Relaxed structures from a DFT study of As on Ga's site at the P core of the perfect 60° dislocation in GaP (F-43m)

They can include metastable forms and reference structures, such as a clean host or a free molecule. Learned potentials proposed many of the starting structures, and made any amorphous part.

The defect in the dipole's cell (AsGa287P288, charge +2), relaxed in r2SCAN:
576
Lattice="18.2202 -18.9769 -0.8794 21.7806 18.9769 0.4988 0 0 15.4207" pbc="T T T"
P 23.857 -0.414 -0.231
P 22.129 -3.565 0.001
Ga 24.349 -2.754 0.003
Ga 17.655 -2.745 0.015
P 20.079 -6.725 0.149
Ga 22.299 -5.933 0.126
P 15.471 -3.632 0.105
P 19.852 -16.208 0.197
Ga 22.133 -15.406 0.196
P 22.297 -13.035 0.22
Ga 24.567 -12.271 0.233
P 24.624 -9.876 0.211
Ga 20.131 -9.095 0.208
Ga 26.88 -9.071 0.245
P 26.886 -6.648 0.185
Ga 15.647 -6.016 0.242
Ga 29.141 -5.759 0.249
P 29.173 -3.295 0.172
Ga 15.506 -15.424 0.252
P 15.654 -13.063 0.309
Ga 17.869 -12.259 0.25
P 17.914 -9.894 0.252
Ga 11.222 -2.863 0.349
P 10.657 -0.6 0.258
Ga 13.53 -9.152 0.368
P 13.477 -6.816 0.367
P 11.33 -9.899 0.491
Ga 31.631 -2.636 0.47
Ga 9.122 -6.125 0.601
P 38.898 -0.422 0.641
P 6.901 -6.774 0.705
P 32.253 -0.313 0.707
Ga 34.565 0.422 0.67
P 9.16 -3.83 0.757
P 35.064 2.757 0.81
Ga 4.981 -2.751 0.86
Ga 33.121 6.762 0.93
Ga 1.174 0.423 1.019
Ga 30.908 3.812 0.967
P 30.897 6.109 1.026
P 5.495 -0.424 1.059
Ga 7.807 0.317 1.091
P 8.452 2.632 1.104
P 28.751 3.008 1.119
Ga 28.677 9.885 1.131
Ga 10.866 3.284 1.167
P 10.873 5.75 1.182
Ga 26.504 6.811 1.2
P 13.133 9.07 1.222
P 26.471 9.137 1.221
P 17.678 5.881 1.349
P 24.342 5.952 1.307
Ga 13.117 6.643 1.265
P 19.871 9.063 1.329
Ga 15.39 9.867 1.298
Ga 22.089 9.876 1.308
P 22.15 12.24 1.34
P 15.456 12.261 1.307
Ga 24.364 13.062 1.305
P 15.577 2.653 1.381
P 22.319 2.752 1.446
Ga 17.809 3.505 1.419
Ga 24.469 3.602 1.363
Ga 19.902 6.694 1.351
Ga 17.728 13.029 1.352
P 17.925 15.399 1.415
P 24.538 15.421 1.387
Ga 20.211 16.21 1.425
P 13.908 -0.693 1.478
Ga 16.034 0.302 1.615
P 20.536 -0.422 1.672
P 27.168 -0.339 1.698
Ga 22.708 0.408 1.657
P 18.779 -3.581 1.942
Ga 20.972 -2.763 1.901
P 25.58 -3.511 1.973
Ga 27.837 -2.655 2.028
Ga 29.078 0.872 1.961
Ga 18.785 -15.409 2.134
Ga 21.193 -12.246 2.149
P 21.248 -9.874 2.137
Ga 23.489 -9.088 2.129
P 23.455 -6.706 2.068
Ga 18.964 -5.945 2.073
Ga 25.694 -5.895 2.089
As 14.391 -2.866 2.061
P 16.542 -16.234 2.167
P 18.954 -13.043 2.172
P 28 -9.924 2.184
Ga 16.821 -9.129 2.189
P 16.775 -6.769 2.15
P 30.272 -6.621 2.205
Ga 14.601 -12.255 2.253
P 14.62 -9.911 2.284
Ga 12.399 -6.085 2.314
Ga 32.563 -5.89 2.349
P 12.274 -3.722 2.28
Ga 10.238 -9.161 2.443
P 32.721 -3.501 2.404
P 10.214 -6.845 2.505
Ga 35.071 -2.757 2.469
P 35.579 -0.42 2.587
Ga 37.865 0.399 2.579
Ga 5.849 -5.968 2.655
Ga 8.146 -2.964 2.701
Ga 31.367 0.691 2.677
P 5.941 -3.63 2.759
Ga 34.102 3.639 2.757
P 34.176 5.969 2.837
P 2.202 -0.397 2.945
P 31.9 2.964 2.865
P 8.755 -0.7 3.024
Ga 4.481 0.422 2.985
P 5 2.757 3.002
Ga 7.344 3.484 3.034
P 7.461 5.876 3.044
Ga 29.809 6.84 2.977
P 29.783 9.152 3.037
P 12.18 2.559 3.12
Ga 27.655 3.767 3.067
P 27.614 6.078 3.111
Ga 9.749 6.618 3.094
Ga 12.012 9.918 3.129
P 14.3 5.867 3.212
Ga 23.231 6.736 3.237
P 16.521 9.067 3.233
P 23.189 9.09 3.228
Ga 25.382 9.911 3.163
P 25.42 12.253 3.215
Ga 12.651 0.184 3.286
P 25.577 2.806 3.296
Ga 14.401 3.477 3.269
P 21.038 5.918 3.283
Ga 16.54 6.684 3.263
Ga 18.762 9.86 3.256
P 18.829 12.232 3.277
Ga 21.07 13.038 3.277
P 21.267 15.402 3.344
Ga 23.511 16.239 3.33
P 18.997 2.741 3.375
Ga 21.189 3.56 3.356
P 17.22 -0.427 3.587
P 23.859 -0.412 3.625
Ga 19.397 0.399 3.567
Ga 25.992 0.482 3.58
Ga 17.67 -2.746 3.838
P 22.13 -3.563 3.858
Ga 24.349 -2.753 3.858
P 20.08 -6.725 4.009
P 26.886 -6.65 4.038
Ga 22.3 -5.932 3.981
P 15.511 -3.654 3.995
P 29.172 -3.296 4.027
P 19.851 -16.208 4.055
Ga 15.505 -15.424 4.108
Ga 22.134 -15.407 4.053
P 22.298 -13.035 4.076
Ga 17.869 -12.26 4.109
Ga 24.569 -12.273 4.086
P 17.915 -9.897 4.115
P 24.624 -9.877 4.065
Ga 20.13 -9.094 4.064
Ga 26.881 -9.075 4.094
Ga 15.65 -6.044 4.072
Ga 29.141 -5.76 4.103
P 10.675 -0.646 4.117
P 15.653 -13.063 4.168
Ga 13.528 -9.147 4.227
P 13.472 -6.808 4.24
Ga 11.19 -2.896 4.303
Ga 31.631 -2.636 4.324
P 11.329 -9.899 4.35
Ga 9.112 -6.136 4.464
P 38.897 -0.421 4.5
Ga 34.565 0.422 4.525
P 6.892 -6.781 4.558
P 9.114 -3.845 4.576
P 32.253 -0.313 4.562
Ga 4.988 -2.746 4.712
P 35.063 2.757 4.665
Ga 30.908 3.812 4.823
Ga 33.121 6.762 4.786
P 5.521 -0.424 4.905
Ga 7.853 0.311 4.926
Ga 1.173 0.423 4.88
P 30.897 6.109 4.883
P 8.483 2.632 4.955
P 28.75 3.008 4.975
Ga 10.913 3.296 5.028
P 10.884 5.757 5.033
Ga 28.672 9.88 4.987
Ga 13.127 6.65 5.118
Ga 26.502 6.809 5.054
P 13.137 9.076 5.076
P 26.467 9.134 5.075
P 15.627 2.727 5.244
Ga 24.467 3.602 5.216
P 17.698 5.912 5.205
P 24.34 5.951 5.161
Ga 19.917 6.712 5.207
P 19.88 9.077 5.184
Ga 15.393 9.871 5.152
Ga 22.096 9.885 5.163
P 22.155 12.246 5.195
P 15.458 12.264 5.161
Ga 17.73 13.031 5.208
Ga 24.369 13.067 5.159
P 24.544 15.424 5.24
P 13.881 -0.506 5.338
P 22.316 2.752 5.3
Ga 17.845 3.545 5.282
P 17.926 15.4 5.271
Ga 20.212 16.211 5.283
P 20.543 -0.421 5.532
Ga 16.031 0.382 5.459
Ga 22.712 0.409 5.514
P 27.167 -0.338 5.554
P 18.757 -3.575 5.797
P 25.579 -3.509 5.828
Ga 20.955 -2.765 5.753
Ga 29.077 0.873 5.817
P 23.454 -6.704 5.924
Ga 18.953 -5.937 5.927
Ga 25.692 -5.892 5.941
Ga 14.329 -2.777 5.888
Ga 27.837 -2.654 5.883
P 16.541 -16.234 6.023
Ga 18.784 -15.408 5.99
P 18.954 -13.043 6.03
Ga 21.192 -12.244 6.004
P 21.247 -9.871 5.994
P 28.001 -9.917 6.036
Ga 16.815 -9.111 6.046
Ga 23.487 -9.086 5.983
P 16.762 -6.748 6.013
Ga 14.6 -12.248 6.109
P 14.618 -9.903 6.143
P 30.273 -6.617 6.06
Ga 12.373 -6.044 6.187
Ga 32.564 -5.888 6.204
P 12.265 -3.721 6.175
Ga 10.228 -9.162 6.302
P 32.722 -3.499 6.259
Ga 35.071 -2.755 6.325
P 10.205 -6.853 6.365
P 35.578 -0.418 6.443
Ga 37.864 0.4 6.436
Ga 5.851 -5.965 6.511
Ga 31.367 0.691 6.532
P 5.948 -3.625 6.611
Ga 8.156 -2.961 6.554
Ga 34.102 3.64 6.612
P 31.9 2.965 6.72
P 34.177 5.971 6.694
P 2.217 -0.396 6.799
Ga 4.505 0.42 6.833
Ga 29.805 6.837 6.833
P 8.769 -0.693 6.884
P 5.01 2.757 6.854
Ga 7.357 3.485 6.878
Ga 27.653 3.764 6.923
P 7.465 5.878 6.896
Ga 9.751 6.626 6.942
P 29.776 9.147 6.893
P 12.174 2.621 7.004
P 27.61 6.075 6.966
Ga 12.013 9.924 6.982
Ga 25.385 9.914 7.019
Ga 12.61 0.262 7.128
Ga 14.414 3.503 7.129
P 14.307 5.889 7.071
P 21.044 5.925 7.139
Ga 16.548 6.699 7.119
Ga 23.236 6.741 7.093
P 16.526 9.079 7.089
P 23.193 9.094 7.083
Ga 18.767 9.868 7.112
P 18.834 12.238 7.133
P 25.423 12.256 7.07
Ga 21.075 13.042 7.133
P 19.009 2.753 7.235
P 25.574 2.805 7.151
Ga 21.198 3.566 7.214
P 21.274 15.406 7.2
Ga 23.521 16.241 7.185
P 17.217 -0.42 7.421
Ga 19.39 0.405 7.417
Ga 25.989 0.482 7.437
P 23.857 -0.412 7.484
P 22.121 -3.562 7.712
Ga 17.637 -2.755 7.708
Ga 24.343 -2.754 7.712
Ga 22.293 -5.929 7.837
P 15.491 -3.608 7.794
P 19.853 -16.208 7.908
Ga 22.135 -15.406 7.902
P 22.297 -13.034 7.929
Ga 24.567 -12.27 7.936
P 24.624 -9.874 7.918
Ga 20.127 -9.088 7.919
Ga 26.877 -9.062 7.942
P 20.073 -6.719 7.865
P 26.884 -6.642 7.89
Ga 15.641 -5.959 7.934
P 29.172 -3.294 7.883
Ga 15.505 -15.421 7.963
P 15.653 -13.06 8.022
Ga 17.867 -12.252 7.964
P 17.911 -9.887 7.97
Ga 29.141 -5.757 7.957
P 10.681 -0.646 7.986
Ga 13.527 -9.125 8.085
P 13.476 -6.79 8.093
Ga 11.189 -2.913 8.12
P 11.332 -9.895 8.205
Ga 31.631 -2.635 8.18
Ga 9.109 -6.123 8.32
P 6.892 -6.777 8.415
P 9.108 -3.829 8.446
P 38.901 -0.42 8.354
P 32.252 -0.312 8.418
Ga 34.564 0.423 8.381
P 35.064 2.758 8.521
Ga 5 -2.741 8.567
Ga 33.122 6.766 8.642
Ga 1.18 0.423 8.732
Ga 30.908 3.813 8.678
P 30.897 6.11 8.738
P 5.538 -0.42 8.764
Ga 7.879 0.326 8.788
P 8.488 2.651 8.812
P 28.75 3.008 8.83
Ga 28.672 9.883 8.843
Ga 10.905 3.346 8.888
P 10.879 5.792 8.892
Ga 26.502 6.81 8.911
P 13.139 9.09 8.931
P 26.468 9.136 8.932
P 24.342 5.952 9.018
Ga 13.128 6.67 8.972
P 19.883 9.081 9.04
Ga 15.397 9.879 9.008
Ga 22.1 9.888 9.019
P 15.46 12.27 9.017
Ga 24.374 13.069 9.015
P 13.903 -0.516 9.122
P 15.63 2.736 9.099
Ga 17.847 3.553 9.136
Ga 24.47 3.603 9.074
P 17.702 5.919 9.061
Ga 19.921 6.717 9.062
P 22.159 12.249 9.051
Ga 17.733 13.035 9.063
P 17.929 15.403 9.127
P 24.554 15.426 9.097
Ga 20.216 16.213 9.138
P 22.319 2.755 9.158
Ga 16.039 0.388 9.292
P 20.532 -0.417 9.388
P 27.167 -0.338 9.41
Ga 22.704 0.41 9.371
Ga 20.956 -2.762 9.613
P 18.765 -3.567 9.656
P 25.575 -3.51 9.684
Ga 14.36 -2.798 9.706
Ga 27.834 -2.655 9.738
Ga 29.077 0.873 9.673
Ga 18.785 -15.405 9.843
P 21.246 -9.87 9.848
Ga 23.487 -9.085 9.838
P 23.452 -6.703 9.779
Ga 18.944 -5.928 9.784
Ga 25.691 -5.894 9.798
P 16.543 -16.232 9.877
P 18.954 -13.039 9.884
Ga 21.193 -12.242 9.858
P 27.995 -9.891 9.886
Ga 16.812 -9.094 9.901
P 16.753 -6.736 9.86
P 30.274 -6.613 9.916
Ga 14.6 -12.245 9.963
P 14.619 -9.901 9.994
Ga 12.373 -6.025 10.034
P 12.269 -3.697 10.02
Ga 32.565 -5.886 10.06
P 32.723 -3.498 10.115
Ga 10.23 -9.157 10.154
P 10.209 -6.848 10.216
Ga 35.072 -2.755 10.179
P 35.579 -0.418 10.297
Ga 37.866 0.4 10.288
Ga 5.858 -5.954 10.367
Ga 8.175 -2.938 10.42
Ga 31.367 0.692 10.388
P 5.963 -3.61 10.473
Ga 34.103 3.641 10.467
P 34.177 5.972 10.548
P 31.901 2.966 10.575
P 2.218 -0.396 10.654
Ga 4.505 0.42 10.684
P 5.003 2.759 10.706
Ga 7.342 3.491 10.729
P 7.459 5.886 10.748
Ga 29.806 6.838 10.688
P 29.778 9.149 10.747
P 8.801 -0.652 10.776
P 12.166 2.653 10.849
Ga 27.654 3.765 10.779
P 27.612 6.076 10.822
Ga 9.733 6.669 10.783
Ga 12.014 9.931 10.839
Ga 12.682 0.298 10.887
P 14.308 5.902 10.924
Ga 23.236 6.742 10.949
P 16.527 9.083 10.945
P 23.194 9.096 10.94
Ga 25.387 9.918 10.875
P 25.429 12.262 10.927
P 25.575 2.805 11.008
Ga 14.41 3.521 10.972
P 21.043 5.924 10.996
Ga 16.551 6.704 10.974
Ga 18.769 9.87 10.967
P 18.835 12.24 10.988
Ga 21.076 13.043 10.988
Ga 23.525 16.24 11.04
P 19.005 2.753 11.09
Ga 21.196 3.565 11.07
P 21.277 15.406 11.055
P 17.189 -0.417 11.284
P 23.857 -0.413 11.337
Ga 19.372 0.403 11.274
Ga 25.989 0.481 11.292
P 22.119 -3.562 11.572
Ga 17.633 -2.751 11.559
Ga 24.342 -2.755 11.571
P 20.072 -6.719 11.717
P 26.885 -6.645 11.75
Ga 22.293 -5.93 11.692
P 15.485 -3.597 11.671
P 29.172 -3.294 11.738
P 19.852 -16.208 11.762
Ga 15.506 -15.422 11.817
Ga 22.134 -15.405 11.758
P 22.298 -13.034 11.784
Ga 24.568 -12.269 11.793
Ga 17.867 -12.249 11.819
P 17.909 -9.882 11.823
P 24.624 -9.874 11.775
Ga 20.127 -9.088 11.774
Ga 26.878 -9.067 11.808
Ga 15.64 -5.951 11.786
Ga 29.141 -5.757 11.815
P 10.783 -0.619 11.814
P 15.654 -13.06 11.875
Ga 13.529 -9.127 11.933
P 13.479 -6.792 11.937
Ga 11.209 -2.928 11.976
Ga 31.631 -2.635 12.035
P 11.333 -9.895 12.057
Ga 9.117 -6.119 12.168
P 38.899 -0.421 12.207
Ga 34.565 0.423 12.236
P 6.897 -6.774 12.27
P 9.118 -3.822 12.308
P 32.253 -0.312 12.273
Ga 5.005 -2.745 12.429
P 35.064 2.758 12.375
Ga 30.909 3.813 12.533
Ga 33.123 6.766 12.496
P 5.534 -0.417 12.62
Ga 1.176 0.423 12.583
P 30.898 6.11 12.592
Ga 7.856 0.329 12.665
P 8.466 2.661 12.664
P 28.751 3.008 12.685
Ga 10.854 3.44 12.695
P 10.859 5.846 12.723
Ga 28.674 9.886 12.696
Ga 13.126 6.668 12.828
Ga 26.502 6.811 12.765
P 13.138 9.088 12.789
P 26.469 9.137 12.787
P 15.622 2.739 12.945
Ga 24.468 3.602 12.929
P 17.696 5.915 12.917
P 24.341 5.951 12.873
Ga 19.917 6.714 12.918
P 19.88 9.078 12.895
Ga 15.395 9.876 12.865
Ga 22.097 9.886 12.875
P 22.157 12.248 12.907
P 15.459 12.267 12.873
Ga 17.732 13.033 12.919
Ga 24.373 13.069 12.871
P 13.857 -0.485 12.982
P 22.317 2.751 13.013
Ga 17.845 3.551 12.992
P 17.928 15.402 12.981
P 24.556 15.427 12.955
Ga 20.214 16.212 12.991
P 20.532 -0.423 13.237
Ga 16.01 0.404 13.159
Ga 22.704 0.407 13.223
P 27.168 -0.339 13.264
P 18.748 -3.575 13.515
P 25.58 -3.511 13.539
Ga 14.314 -2.757 13.535
Ga 20.949 -2.766 13.474
Ga 29.078 0.873 13.527
P 23.454 -6.705 13.633
Ga 18.95 -5.936 13.64
Ga 27.837 -2.655 13.594
P 16.542 -16.233 13.732
Ga 18.785 -15.407 13.697
P 18.955 -13.042 13.735
Ga 21.193 -12.244 13.713
P 21.248 -9.872 13.701
Ga 23.488 -9.087 13.695
P 16.753 -6.732 13.714
Ga 25.693 -5.894 13.655
Ga 14.601 -12.25 13.816
P 14.619 -9.906 13.844
P 27.998 -9.911 13.754
Ga 16.812 -9.099 13.758
P 30.272 -6.617 13.772
Ga 12.38 -6.053 13.879
Ga 32.563 -5.888 13.916
P 12.276 -3.725 13.872
Ga 10.23 -9.162 14.005
P 32.722 -3.5 13.97
Ga 35.071 -2.755 14.034
P 10.21 -6.851 14.068
Ga 11.993 0.336 14.091
Ga 37.865 0.4 14.143
Ga 5.848 -5.973 14.222
P 35.578 -0.419 14.152
Ga 31.367 0.692 14.243
P 5.947 -3.636 14.337
Ga 8.155 -2.985 14.289
Ga 34.103 3.64 14.322
P 31.901 2.965 14.43
P 34.178 5.971 14.402
P 2.21 -0.397 14.506
Ga 4.494 0.423 14.539
Ga 29.807 6.838 14.542
P 8.709 -0.712 14.631
P 12.059 2.659 14.605
P 5.001 2.76 14.564
Ga 7.341 3.495 14.591
Ga 27.654 3.765 14.633
P 7.458 5.885 14.61
P 29.779 9.149 14.602
P 27.612 6.076 14.676
Ga 9.741 6.638 14.668
Ga 12.012 9.925 14.698
Ga 25.383 9.91 14.731
Ga 14.367 3.446 14.815
P 14.281 5.849 14.781
Ga 16.528 6.674 14.831
Ga 23.232 6.736 14.805
P 16.515 9.061 14.8
P 23.189 9.09 14.795
Ga 18.758 9.857 14.823
P 18.829 12.23 14.843
P 25.42 12.251 14.783
Ga 21.07 13.038 14.843
P 18.999 2.74 14.943
P 25.576 2.805 14.862
Ga 21.191 3.559 14.926
P 21.039 5.917 14.85
P 21.27 15.402 14.909
Ga 23.516 16.239 14.892
P 17.199 -0.43 15.129
Ga 19.382 0.394 15.124
Ga 25.99 0.481 15.146
